Computed values

[r²SCAN] hydrogen interstitial in low-density a-InGaZnO4 with a density of 5.24 g cm⁻³, H attached to Zn (1.68 Å) and a second Zn (1.75 Å), 2.50 Å from the closest O, charge state q = -1 (remark: a learned potential made the glass; this method's wavenumbers just missed their lab check): harmonic ν_max of H = 1406 cm^-1, net atomic charge of H from Bader analysis = -0.41 e